compound, space group, system, theory, remark, result
AgTi4, I4/mmm, +4.5% shear strain between [100] and [001], GGA-PBEsol, -, lowest zone-center optical phonon frequency (negative if imaginary) 92.15 cm⁻¹
Ag1 Ba1 Cd2 Ge1, "I4mm, No. 107", -, BEEF-vdW, doubtful: it includes the strain energy of another functional's geometry, ΔH_f -0.32 eV/atom
Pb2 Se6 Sn3 Zn1, "C2/m, No. 12", -, GGA-PBEsol, doubtful: the gap is so narrow that the bands may be crossed or inverted, calculated E_g (direct) 0.191 eV
Ca4 F4 Se1 Te1, "Cmmm, No. 65", -, LDA, -, mean atomic volume 17.3 A^3/atom
Au1 F2, "Cmce, No. 64", uniaxially strained by +2% along [001], vdW-DF2, -, mean atomic volume 16.0 A^3/atom
C5 Hf1 Mo2 Si2, "P3m1, No. 156", -, r2SCAN+SOC, -, DOS near E_F (about ±0.2 eV) 0.348 states/eV per atom
Ga1 Pt10 Sn1, "P-1, No. 2", -, GGA-PBEsol, -, DOS near E_F (about ±0.4 eV) 0.844 states/eV per atom; Hill-averaged shear modulus G_H 53.34 GPa; VRH Young's modulus 149.5 GPa; highest zone-center phonon frequency of the computed cell 190.8 cm⁻¹; ΔH_mix relative to Pt5Sn (C2/m) and Pt5Ga (C2/m) 4.149 meV atom⁻¹; ν_VRH 0.401
In1 Pd5, "P-62m, No. 189", at the lattice parameters of Ag5In, vdW-DF3-opt1, -, DOS near E_F (about ±0.2 eV) 0.989 states/eV per atom
Ir1 Ni2 Ru1 Si8, "P4/mmm, No. 123", -, BLYP, -, mean atomic volume 15.4 A^3/atom
Be1 Bi1 Sb1 Si1, "Cc, No. 9", -, HISS+SOC, -, calculated VBM–CBM gap 0.60 eV
Ag1 La1 O2, "R-3m, No. 166", -, HSE, -, mean atomic volume 19.4 A^3/atom
Ge2 Mo1 Si2 W1, "Cm, No. 8", -, PBEsol+DMFT, -, maximum long-time d-shell magnetic moment in the paramagnetic phase 0.064 μ_B; largest instantaneous d-shell magnetic moment 1.685 μ_B; quasi-particle mass in units of the bare band mass 1.030
Al1 Mo1 Zn2, "P4/mmm, No. 123", shear strain of +1.5% between the [100] and [001] directions, LDA, -, lowest zone-center optical phonon frequency (negative if imaginary) 166.8 cm⁻¹
Be1 S1 Se5 Zn5, "Pm, No. 6", at 1.5 GPa, B1WC, -, calculated E_g (direct) 2.682 eV
Cu1 Li1 O4 Sr2, "P4/mmm, No. 123", -, HSE, -, CBM effective mass 1.13 m₀
CdSc2O4, P-42m, on the lattice of CdGa2O4, HSE, -, calculated VBM–CBM gap 4.32 eV